Relaxed structures from a DFT study of a Si vacancy near the interface of SiO2 on the polar faces of 4H-SiC (model 3)

They can include metastable forms and reference structures, such as a clean host or a free molecule. Learned potentials proposed many of the starting structures, and made any amorphous part.

A periodic cell (C91H8O62Si118, charge +2), relaxed in r2SCAN:
279
Lattice="11.0972 0 0 -0.4268 11.089 0 -0.2774 0.1456 26.3739" pbc="T T T"
C 4.122 4.502 0.599
C 3.272 7.491 0.584
C 0.038 0.058 0.745
C 8.031 0.793 0.664
C 5.029 1.532 0.693
C 1.959 2.189 0.748
C 10.129 3.018 0.723
C 7.137 3.773 0.661
C 1.153 5.227 0.74
C 5.506 9.651 0.669
C 9.296 5.974 0.786
C 6.311 6.716 0.755
C 0.332 8.18 0.788
C 8.509 8.987 0.817
C 2.416 10.416 0.841
Si 3.715 2.758 1.224
Si 9.771 1.268 1.262
Si 6.738 2.035 1.293
Si 0.725 3.503 1.325
Si 8.848 4.248 1.307
Si 5.849 4.987 1.29
Si 2.865 5.745 1.253
Si 8.027 7.21 1.335
Si 5.01 7.948 1.289
Si 4.189 10.891 1.272
Si -0.106 6.463 1.357
Si 2.029 8.664 1.366
Si 10.228 9.453 1.397
Si 7.171 10.19 1.357
Si 1.624 0.55 1.615
C 9.729 1.281 3.198
C 6.727 2.028 3.194
C 3.723 2.766 3.164
C 0.746 3.504 3.227
C 8.854 4.242 3.211
C 5.859 4.986 3.19
C 2.884 5.736 3.175
C -0.098 6.465 3.249
C 8.016 7.223 3.228
C 5.009 7.948 3.196
C 7.164 10.169 3.238
C 4.169 10.895 3.198
C 2.04 8.672 3.262
C 10.177 9.432 3.283
C 1.614 0.549 3.411
Si 6.301 0.305 3.838
Si 8.438 2.514 3.824
Si 5.437 3.261 3.808
Si 2.459 4.006 3.816
Si 10.565 4.742 3.847
Si 7.576 5.481 3.823
Si 4.584 6.222 3.819
Si 6.722 8.439 3.838
Si 3.345 1.053 3.877
Si 0.31 1.798 3.897
Si 1.611 6.95 3.86
Si 9.726 7.702 3.869
Si 3.744 9.176 3.852
Si 0.768 9.892 3.938
Si 8.878 10.658 3.862
C 6.301 0.3 5.745
C 8.436 2.517 5.737
C 5.443 3.261 5.723
C 2.463 4.005 5.734
C 7.579 5.483 5.731
C 4.587 6.224 5.729
C 6.722 8.436 5.745
C 3.33 1.05 5.776
C 0.32 1.792 5.79
C 10.573 4.745 5.754
C 1.613 6.958 5.765
C 9.722 7.701 5.772
C 3.742 9.181 5.761
C 0.763 9.908 5.824
C 8.868 10.652 5.766
Si 6.723 2.026 6.344
Si 8.863 4.249 6.341
Si 5.868 4.992 6.334
Si 1.613 0.559 6.399
Si 9.71 1.287 6.373
Si 3.742 2.778 6.359
Si 0.758 3.519 6.37
Si 2.888 5.727 6.362
Si -0.092 6.471 6.376
Si 8.009 7.208 6.356
Si 5.015 7.943 6.365
Si 2.046 8.676 6.404
Si 10.144 9.422 6.404
Si 7.156 10.156 6.366
Si 4.173 10.901 6.381
C 6.72 2.022 8.245
C 8.87 4.255 8.238
C 5.867 4.995 8.233
C 1.608 0.562 8.317
C 9.714 1.282 8.265
C 3.733 2.779 8.261
C 0.758 3.517 8.282
C 2.885 5.727 8.271
C -0.084 6.48 8.286
C 8.017 7.212 8.252
C 5.011 7.94 8.271
C 2.043 8.68 8.31
C 10.148 9.429 8.31
C 7.157 10.15 8.272
C 4.164 10.901 8.282
Si 7.153 3.758 8.822
Si 10.989 0.066 8.93
Si 8.009 0.79 8.873
Si 5.003 1.546 8.877
Si 2.041 2.292 8.91
Si 10.135 3.004 8.851
Si 4.163 4.498 8.866
Si 1.185 5.242 8.896
Si 9.299 5.988 8.865
Si 6.313 6.723 8.861
Si 3.311 7.438 8.922
Si 0.335 8.207 8.934
Si 8.445 8.925 8.915
Si 5.446 9.665 8.89
Si 2.461 10.407 8.924
C 10.13 2.994 10.749
C 7.157 3.761 10.695
C 8.006 0.785 10.774
C 4.985 1.556 10.787
C 4.169 4.5 10.768
C 1.181 5.23 10.842
C 9.322 5.992 10.762
C 6.327 6.73 10.752
C 8.459 8.919 10.842
C 5.443 9.662 10.789
C 2.456 10.411 10.839
C -0.111 0.08 10.867
C 2.037 2.311 10.872
C 3.302 7.415 10.86
C 0.344 8.222 10.863
Si 6.718 2.04 11.3
Si 0.7 3.515 11.326
Si 8.862 4.26 11.277
Si 5.893 5.003 11.294
Si 1.61 0.567 11.449
Si -0.079 6.497 11.426
Si 8.032 7.176 11.43
Si 5.029 7.927 11.397
Si 7.157 10.146 11.402
Si 4.173 10.905 11.404
Si 9.676 1.301 11.452
Si 3.764 2.827 11.459
Si 2.902 5.666 11.467
Si 2.058 8.686 11.499
Si 10.152 9.443 11.51
C 6.71 2.026 13.124
O 0.437 3.498 13.13
C 8.882 4.261 13.103
C 5.893 5.014 13.117
C 1.623 0.648 13.35
C -0.021 6.472 13.335
C 5.03 7.896 13.28
C 7.153 10.133 13.286
C 4.191 10.934 13.29
C 8.053 7.133 13.373
C 2.103 8.677 13.441
C 9.645 1.343 13.466
C 3.737 2.948 13.514
C 2.913 5.478 13.496
C 10.172 9.47 13.479
Si 6.333 0.352 13.806
Si 10.438 4.824 13.8
Si 0.278 1.857 13.914
Si 8.277 2.686 13.901
Si 5.712 3.369 13.93
Si 7.558 5.311 13.886
Si 4.698 6.149 13.887
Si 6.756 8.371 13.869
Si 3.379 1.092 13.956
Si 9.747 7.693 14.017
Si 3.86 9.184 13.99
Si 8.791 10.66 14.045
C 2.878 4.053 14.078
Si 1.674 6.917 14.079
Si 0.822 9.974 14.055
C 7.206 3.796 15.137
O 2.16 3.828 15.178
O 6.485 0.581 15.414
O 10.232 4.92 15.404
O 4.907 5.942 15.487
H 9.77 7.64 15.497
O 6.712 8.262 15.49
O 3.513 0.818 15.553
O 4.232 9.158 15.619
O 1.729 7.134 15.701
O 1.042 10.203 15.684
O 8.485 10.676 15.676
Si 0.969 2.632 16.008
H 7.204 3.797 16.223
Si 2.411 0.153 16.538
Si 5.558 8.754 16.523
Si 7.129 11.115 16.498
O 1.56 1.48 16.942
Si 10.523 4.847 17.009
O -0.055 3.309 17.055
Si 4.754 6.037 17.097
Si 1.873 6.674 17.259
O 6.305 9.962 17.301
O 7.945 1.219 17.486
O 0.683 5.662 17.514
O 3.214 5.827 17.464
O 5.217 7.535 17.521
O 5.55 4.848 17.808
O 2.633 10.621 17.84
O 9.352 5.425 17.947
O 1.803 7.785 18.414
Si 7.623 1.672 18.994
O 7.048 3.18 19.032
Si 5.719 4.078 19.231
Si 9.602 6.188 19.412
O 10.498 7.559 19.384
Si 2.538 10.524 19.462
O 4.458 3.131 19.604
O 6.55 0.667 19.683
Si 0.883 8.162 19.723
O 9.018 1.626 19.807
O 1.126 9.776 19.823
O 8.131 6.592 19.916
O 3.815 9.613 19.884
O 3.01 0.93 20.09
O 10.375 5.075 20.31
O 5.931 5.197 20.369
O 5.863 7.853 20.467
Si 3.835 2.164 20.769
Si 6.754 6.536 20.767
Si 4.764 8.918 21.013
O 1.327 7.577 21.169
Si 6.282 0.577 21.298
Si 9.056 1.679 21.422
O 5.023 1.516 21.656
O 5.575 10.133 21.728
O 2.931 3.049 21.758
Si 10.346 4.472 21.819
O 9.397 3.173 21.891
O 10.136 0.643 22.009
O 7.602 1.207 21.989
O 3.788 8.124 22.012
O 2.799 5.689 22.092
O 7.131 6.415 22.336
Si 2.456 7.26 22.298
O 0.695 4.136 22.424
Si 2.295 4.248 22.629
O 9.653 5.594 22.728
O 8.743 9.628 23.258
Si 8.266 6.005 23.407
Si 9.509 11.044 23.452
O 2.011 7.597 23.854
O -0.118 11.009 24.117
O 2.701 4.187 24.211
O 8.667 7.27 24.309
Si 8.06 8.734 24.423
O 9.036 0.829 24.464
O 7.779 4.9 24.452
O 6.453 8.613 24.526
O 5.281 4.14 24.599
O 7.14 2.428 24.656
O 3.96 9.113 24.674
O 5.964 11.101 24.656
O 4.074 6.409 24.753
Si 3.166 7.736 25.043
Si 3.917 4.826 25.101
Si 7.595 0.992 25.18
Si 6.764 3.883 25.174
Si 5.386 9.675 25.183
Si 0.829 0.393 25.56
O 1.367 1.968 25.703
O 8.548 9.434 25.792
O 1.752 10.549 25.791
H 4.756 1.659 25.967
H 9.886 3.186 25.997
H 0.821 5.366 26.014
H 6.053 6.862 26.033
H 9.051 6.137 26.07
H 0.055 8.338 26.064

A periodic cell (C91H8O62Si118, charge +2), relaxed in r2SCAN:
279
Lattice="11.0972 0 0 -0.4268 11.089 0 -0.2774 0.1456 26.3739" pbc="T T T"
C 4.126 4.496 0.586
C 3.274 7.488 0.587
C 0.04 0.055 0.746
C 8.034 0.789 0.665
C 5.033 1.528 0.692
C 1.961 2.186 0.747
C 10.132 3.014 0.724
C 7.144 3.769 0.663
C 1.156 5.223 0.738
C 5.51 9.646 0.671
C 9.299 5.971 0.788
C 6.313 6.712 0.754
C 0.335 8.177 0.789
C 8.511 8.983 0.817
C 2.419 10.414 0.842
Si 3.718 2.754 1.221
Si 9.774 1.265 1.265
Si 6.742 2.031 1.296
Si 0.728 3.5 1.327
Si 8.853 4.246 1.312
Si 5.853 4.983 1.287
Si 2.868 5.74 1.251
Si 8.03 7.207 1.337
Si 5.013 7.944 1.293
Si 4.192 10.888 1.274
Si -0.103 6.46 1.359
Si 2.03 8.662 1.37
Si 10.231 9.449 1.4
Si 7.175 10.186 1.361
Si 1.627 0.547 1.616
C 9.731 1.279 3.199
C 6.729 2.026 3.193
C 3.725 2.765 3.16
C 0.749 3.502 3.227
C 8.857 4.24 3.212
C 5.861 4.984 3.186
C 2.887 5.733 3.172
C -0.095 6.463 3.249
C 8.018 7.221 3.228
C 5.011 7.946 3.196
C 7.166 10.167 3.239
C 4.171 10.893 3.197
C 2.041 8.671 3.262
C 10.178 9.43 3.284
C 1.616 0.548 3.41
Si 6.302 0.303 3.84
Si 8.441 2.513 3.827
Si 5.439 3.26 3.807
Si 2.461 4.005 3.816
Si 10.568 4.74 3.85
Si 7.578 5.479 3.824
Si 4.586 6.22 3.82
Si 6.725 8.437 3.841
Si 3.346 1.052 3.876
Si 0.312 1.797 3.899
Si 1.613 6.948 3.862
Si 9.728 7.7 3.871
Si 3.745 9.174 3.854
Si 0.769 9.891 3.94
Si 8.88 10.656 3.866
C 6.301 0.3 5.745
C 8.438 2.517 5.736
C 5.444 3.262 5.719
C 2.465 4.006 5.732
C 7.582 5.482 5.729
C 4.589 6.224 5.729
C 6.724 8.435 5.745
C 3.331 1.05 5.773
C 0.322 1.792 5.79
C 10.575 4.745 5.755
C 1.614 6.958 5.765
C 9.724 7.7 5.773
C 3.741 9.18 5.76
C 0.762 9.908 5.823
C 8.869 10.651 5.769
Si 6.724 2.028 6.343
Si 8.865 4.249 6.344
Si 5.872 4.992 6.334
Si 1.614 0.559 6.4
Si 9.712 1.288 6.375
Si 3.743 2.778 6.359
Si 0.761 3.519 6.372
Si 2.889 5.728 6.364
Si -0.091 6.469 6.38
Si 8.011 7.207 6.359
Si 5.017 7.945 6.366
Si 2.043 8.677 6.405
Si 10.145 9.42 6.407
Si 7.155 10.155 6.368
Si 4.172 10.9 6.38
C 6.719 2.027 8.24
C 8.873 4.256 8.24
C 5.873 4.998 8.23
C 1.608 0.562 8.317
C 9.714 1.284 8.266
C 3.735 2.779 8.256
C 0.762 3.518 8.282
C 2.886 5.732 8.27
C -0.084 6.478 8.29
C 8.018 7.212 8.255
C 5.013 7.948 8.269
C 2.037 8.684 8.309
C 10.147 9.425 8.313
C 7.152 10.15 8.273
C 4.159 10.901 8.278
Si 7.157 3.761 8.825
Si 10.989 0.064 8.926
Si 8.004 0.792 8.864
Si 5.003 1.543 8.874
Si 2.043 2.292 8.911
Si 10.14 3.008 8.854
Si 4.167 4.499 8.86
Si 1.187 5.242 8.903
Si 9.301 5.988 8.873
Si 6.312 6.727 8.861
Si 3.311 7.45 8.915
Si 0.334 8.201 8.943
Si 8.44 8.926 8.917
Si 5.438 9.674 8.899
Si 2.461 10.407 8.929
C 7.166 3.765 10.701
C 4.178 4.505 10.748
C 7.994 0.787 10.756
C 4.986 1.55 10.772
C 10.141 2.998 10.755
C 1.192 5.232 10.849
C 9.322 5.991 10.772
C 6.323 6.741 10.751
C 3.304 7.443 10.833
C 8.448 8.923 10.845
C 5.425 9.684 10.808
C 10.981 0.073 10.856
C 2.044 2.307 10.867
C 0.34 8.207 10.882
C 2.449 10.41 10.852
Si 6.709 2.04 11.291
Si 0.721 3.513 11.328
Si 8.872 4.261 11.297
Si 5.893 5.01 11.289
Si 1.604 0.567 11.441
Si 9.659 1.294 11.417
Si 2.931 5.697 11.446
Si 8.027 7.177 11.432
Si 5.022 7.944 11.395
Si 7.144 10.157 11.402
Si 4.149 10.931 11.446
Si 3.783 2.83 11.459
Si -0.08 6.475 11.455
Si 2.056 8.681 11.509
Si 10.144 9.436 11.503
C 6.689 2.03 13.117
C 8.906 4.259 13.133
C 5.902 5.029 13.112
O 0.454 3.443 13.182
C 1.587 0.647 13.342
C 5.024 7.928 13.281
C 7.125 10.147 13.289
C 9.609 1.322 13.387
C 2.958 5.529 13.392
C -0.023 6.424 13.383
C 8.046 7.135 13.375
C 4.127 10.988 13.383
C 3.727 3.002 13.457
C 2.088 8.67 13.475
C 10.156 9.454 13.471
Si 6.302 0.375 13.825
Si 0.223 1.803 13.798
Si 8.258 2.679 13.881
Si 5.679 3.381 13.908
Si 10.474 4.759 13.878
Si 7.559 5.31 13.887
Si 4.699 6.177 13.864
Si 6.748 8.383 13.862
Si 3.283 1.198 14.033
C 2.981 4.172 14.033
Si 9.741 7.67 14.023
Si 3.844 9.201 14.014
Si 0.798 9.962 14.041
Si 8.776 10.658 14.005
Si 1.694 6.878 14.087
C 7.186 3.786 15.129
O 6.486 0.612 15.437
O 0.225 2.143 15.399
O 10.318 4.693 15.508
O 4.92 6.005 15.474
H 9.751 7.622 15.505
O 6.727 8.301 15.486
O 4.237 9.177 15.643
O 3.091 1.076 15.679
O 1.678 6.962 15.734
O 0.961 10.158 15.694
O 8.514 10.726 15.654
H 7.172 3.779 16.215
Si 5.575 8.772 16.527
Si 7.149 11.125 16.485
Si 1.816 11.171 16.633
Si 0.161 2.058 16.945
Si 10.489 4.777 17.118
Si 4.813 6.054 17.082
Si 1.869 6.453 17.268
O 6.333 9.982 17.304
O 1.099 0.968 17.54
O 8.042 1.206 17.485
O 0.876 5.201 17.498
O 3.303 5.814 17.531
O 5.267 7.55 17.532
O 10.442 3.184 17.657
O 5.646 4.873 17.78
O 2.717 10.563 17.789
O 9.451 5.699 17.907
O 1.635 7.579 18.395
Si 7.671 1.67 18.986
O 7.109 3.182 19.009
Si 5.763 4.073 19.189
Si 2.613 10.495 19.42
O 4.508 3.102 19.526
Si 9.589 6.293 19.451
O 10.428 7.684 19.517
O 6.59 0.672 19.664
Si 0.88 8.135 19.735
O 9.069 1.602 19.8
O 1.209 9.733 19.759
O 8.096 6.587 19.934
O 3.885 9.595 19.854
O 3.059 0.913 20.03
O 10.371 5.126 20.275
O 5.929 5.158 20.369
O 5.853 7.817 20.519
Si 3.872 2.165 20.709
Si 6.734 6.495 20.8
Si 4.789 8.922 21.031
O 1.343 7.567 21.178
Si 6.313 0.589 21.28
Si 9.092 1.684 21.42
O 5.044 1.522 21.619
O 2.96 3.073 21.672
O 5.614 10.146 21.715
O 9.457 3.183 21.848
Si 10.38 4.503 21.784
O 10.149 0.635 22.017
O 7.623 1.244 21.968
O 3.775 8.19 22.033
O 2.865 5.715 22.08
Si 2.475 7.274 22.31
O 0.744 4.182 22.356
O 7.123 6.346 22.36
Si 2.347 4.264 22.581
O 9.675 5.604 22.709
O 8.739 9.622 23.258
Si 8.288 5.978 23.416
Si 9.508 11.035 23.461
O 2.01 7.593 23.86
O -0.119 10.999 24.124
O 2.748 4.167 24.161
O 8.664 7.26 24.302
Si 8.056 8.724 24.422
O 9.032 0.832 24.457
O 7.85 4.854 24.462
O 6.449 8.601 24.518
O 5.321 4.185 24.587
O 7.116 2.412 24.658
O 4.069 6.413 24.749
O 3.958 9.113 24.681
O 5.971 11.087 24.652
Si 3.934 4.826 25.087
Si 3.163 7.737 25.053
Si 7.593 0.983 25.185
Si 6.787 3.877 25.18
Si 5.387 9.666 25.187
Si 0.831 0.39 25.565
O 1.367 1.966 25.701
O 8.543 9.426 25.788
O 1.754 10.547 25.791
H 4.762 1.654 25.966
H 9.888 3.183 25.999
H 0.821 5.362 26.013
H 6.055 6.861 26.032
H 9.056 6.132 26.073
H 0.058 8.336 26.064

A periodic cell (C91H8O62Si118, charge +1, net moment 1 μB), relaxed in r2SCAN:
279
Lattice="11.0972 0 0 -0.4268 11.089 0 -0.2774 0.1456 26.3739" pbc="T T T"
C 4.122 4.497 0.593
C 3.274 7.488 0.583
C 0.041 0.056 0.749
C 8.034 0.791 0.668
C 5.032 1.529 0.696
C 10.131 3.015 0.727
C 7.139 3.769 0.666
C 1.155 5.224 0.742
C 5.51 9.648 0.672
C 1.96 2.187 0.751
C 9.298 5.972 0.788
C 6.313 6.713 0.757
C 0.335 8.178 0.791
C 8.512 8.983 0.819
C 2.419 10.414 0.843
Si 3.717 2.755 1.228
Si 9.774 1.266 1.27
Si 6.741 2.032 1.301
Si 0.728 3.501 1.331
Si 8.85 4.247 1.313
Si 5.85 4.984 1.292
Si 2.868 5.742 1.256
Si 8.03 7.207 1.341
Si 5.012 7.945 1.294
Si 4.192 10.888 1.278
Si -0.103 6.461 1.362
Si 2.031 8.661 1.371
Si 10.231 9.45 1.404
Si 7.175 10.187 1.362
Si 1.627 0.547 1.619
C 9.732 1.28 3.201
C 6.73 2.027 3.196
C 3.725 2.766 3.164
C 0.749 3.503 3.23
C 8.857 4.241 3.213
C 5.861 4.984 3.19
C 2.887 5.735 3.176
C 8.019 7.221 3.23
C 5.011 7.946 3.197
C 7.168 10.168 3.24
C 4.172 10.893 3.199
C -0.095 6.464 3.251
C 2.042 8.671 3.263
C 10.179 9.43 3.286
C 1.617 0.548 3.412
Si 6.303 0.303 3.845
Si 8.441 2.514 3.832
Si 5.439 3.261 3.814
Si 2.462 4.006 3.823
Si 7.579 5.48 3.83
Si 4.586 6.221 3.826
Si 6.725 8.438 3.844
Si 3.347 1.053 3.882
Si 0.313 1.797 3.904
Si 10.568 4.741 3.855
Si 1.613 6.949 3.867
Si 9.729 7.701 3.877
Si 3.746 9.174 3.858
Si 0.77 9.892 3.944
Si 8.881 10.657 3.87
C 6.303 0.301 5.746
C 8.44 2.517 5.738
C 5.446 3.263 5.723
C 2.466 4.007 5.736
C 7.583 5.482 5.733
C 4.59 6.225 5.732
C 6.726 8.435 5.745
C 3.332 1.052 5.777
C 0.324 1.793 5.792
C 10.576 4.745 5.757
C 1.615 6.958 5.768
C 9.725 7.7 5.775
C 3.743 9.181 5.761
C 0.764 9.909 5.825
C 8.871 10.652 5.77
Si 6.726 2.028 6.349
Si 5.872 4.992 6.343
Si 1.616 0.56 6.409
Si 9.715 1.289 6.382
Si 3.745 2.78 6.369
Si 0.762 3.52 6.381
Si 8.867 4.25 6.352
Si 2.891 5.729 6.373
Si -0.089 6.47 6.389
Si 8.012 7.207 6.365
Si 5.019 7.946 6.371
Si 2.045 8.678 6.411
Si 10.147 9.421 6.414
Si 7.158 10.156 6.374
Si 4.174 10.901 6.386
C 6.724 2.026 8.241
C 8.876 4.255 8.242
C 5.873 4.998 8.235
C 1.61 0.564 8.319
C 9.719 1.285 8.267
C 3.737 2.78 8.262
C 0.764 3.518 8.283
C 2.887 5.733 8.276
C -0.082 6.479 8.293
C 8.02 7.212 8.257
C 5.017 7.948 8.268
C 2.039 8.686 8.309
C 10.15 9.426 8.315
C 7.157 10.15 8.272
C 4.162 10.902 8.278
Si 7.159 3.761 8.834
Si 10.992 0.064 8.938
Si 8.011 0.792 8.871
Si 5.009 1.544 8.88
Si 2.044 2.294 8.924
Si 10.144 3.007 8.867
Si 4.168 4.5 8.879
Si 1.187 5.24 8.915
Si 9.303 5.988 8.88
Si 6.314 6.726 8.869
Si 3.315 7.454 8.92
Si 8.445 8.926 8.925
Si 5.443 9.674 8.901
Si 2.462 10.409 8.935
Si 0.336 8.202 8.952
C 7.168 3.765 10.703
C 8.006 0.786 10.755
C 4.997 1.55 10.771
C 10.147 2.997 10.761
C 4.172 4.507 10.768
C 9.323 5.992 10.772
C 6.326 6.738 10.754
C 3.31 7.453 10.829
C 8.454 8.921 10.847
C 5.433 9.682 10.801
C 2.451 10.415 10.848
C -0.111 0.073 10.859
C 2.045 2.309 10.873
C 1.187 5.23 10.851
C 0.342 8.21 10.884
Si 6.724 2.038 11.299
Si 8.876 4.259 11.305
Si 5.895 5.007 11.307
Si 9.67 1.295 11.441
Si 0.724 3.513 11.367
Si 2.913 5.719 11.445
Si 8.031 7.176 11.443
Si 5.031 7.946 11.401
Si 7.151 10.157 11.404
Si 4.155 10.927 11.442
Si 1.605 0.57 11.456
Si 3.784 2.815 11.464
Si -0.081 6.477 11.462
Si 2.058 8.689 11.516
Si 10.15 9.44 11.521
C 6.723 2.023 13.115
C 8.906 4.26 13.132
C 5.908 5.024 13.125
O 0.424 3.444 13.176
C 1.592 0.653 13.34
C 5.045 7.936 13.277
C 7.134 10.146 13.281
C 9.626 1.318 13.402
C 2.981 5.604 13.38
C -0.028 6.425 13.378
C 8.053 7.135 13.379
C 4.137 10.979 13.358
C 3.797 2.974 13.466
C 2.092 8.677 13.473
C 10.163 9.459 13.488
C 2.956 4.154 13.721
Si 6.305 0.371 13.809
Si 0.235 1.808 13.875
Si 8.282 2.672 13.887
Si 5.7 3.356 13.92
Si 10.472 4.756 13.889
Si 7.564 5.302 13.896
Si 4.707 6.186 13.867
Si 6.759 8.388 13.862
Si 3.297 1.186 14.011
Si 9.747 7.671 14.031
Si 3.852 9.199 14.009
Si 8.772 10.663 14.02
Si 1.687 6.889 14.067
Si 0.812 9.986 14.069
C 7.21 3.774 15.134
O 6.432 0.584 15.423
O 0.299 2.172 15.43
O 10.335 4.71 15.502
O 4.923 5.972 15.474
H 9.755 7.617 15.511
O 6.723 8.291 15.485
O 3.179 1.078 15.645
O 4.231 9.15 15.635
O 1.689 6.944 15.714
O 0.996 10.216 15.702
O 8.448 10.704 15.656
H 7.197 3.762 16.218
Si 5.564 8.755 16.524
Si 7.092 11.124 16.485
Si 2.254 0.191 16.651
Si -0.177 1.742 16.953
Si 10.516 4.672 17.126
Si 4.812 6.035 17.081
Si 1.86 6.436 17.256
O 6.301 9.967 17.31
O 1.209 1.101 17.521
O 7.883 1.238 17.477
O 0.881 5.194 17.498
O 3.299 5.796 17.509
O 5.268 7.529 17.529
O 10.419 3.138 17.629
O 5.637 4.854 17.792
O 2.757 10.599 17.77
O 9.481 5.652 17.897
O 1.659 7.574 18.38
Si 7.611 1.668 18.996
O 7.09 3.192 19.093
Si 5.744 4.087 19.219
Si 9.607 6.271 19.413
Si 2.615 10.504 19.386
O 10.441 7.669 19.492
O 4.487 3.125 19.571
O 6.529 0.678 19.692
Si 0.888 8.139 19.703
O 1.209 9.737 19.724
O 9.018 1.543 19.788
O 3.869 9.579 19.849
O 8.112 6.575 19.912
O 3.079 0.895 20.064
O 10.383 5.136 20.293
O 5.902 5.205 20.372
O 5.892 7.864 20.504
Si 3.858 2.162 20.735
Si 6.75 6.524 20.774
Si 4.784 8.924 21.018
O 1.351 7.588 21.162
Si 6.282 0.596 21.308
Si 9.07 1.663 21.399
O 5.037 1.553 21.668
O 2.932 3.052 21.706
O 5.565 10.155 21.744
O 9.428 3.17 21.81
Si 10.361 4.484 21.779
O 10.147 0.642 22.016
O 7.616 1.216 21.987
O 3.801 8.141 22.021
O 2.824 5.697 22.082
O 7.134 6.381 22.342
Si 2.473 7.267 22.29
O 0.711 4.15 22.385
Si 2.312 4.249 22.594
O 9.659 5.563 22.734
O 8.743 9.629 23.261
Si 8.276 5.987 23.408
Si 9.511 11.044 23.456
O 2.02 7.594 23.849
O -0.117 11.004 24.123
O 2.718 4.174 24.179
O 8.677 7.265 24.295
Si 8.066 8.727 24.423
O 9.04 0.829 24.469
O 7.792 4.894 24.469
O 6.459 8.606 24.528
O 5.291 4.141 24.599
O 7.141 2.424 24.66
O 3.967 9.109 24.678
O 5.972 11.095 24.659
O 4.074 6.403 24.751
Si 3.169 7.732 25.043
Si 3.918 4.818 25.091
Si 7.599 0.989 25.187
Si 6.77 3.879 25.183
Si 5.392 9.669 25.187
Si 0.83 0.391 25.566
O 1.367 1.967 25.705
O 8.553 9.423 25.792
O 1.755 10.549 25.793
H 4.76 1.657 25.97
H 9.889 3.184 26.002
H 0.822 5.363 26.016
H 6.056 6.859 26.035
H 9.054 6.135 26.073
H 0.057 8.336 26.067
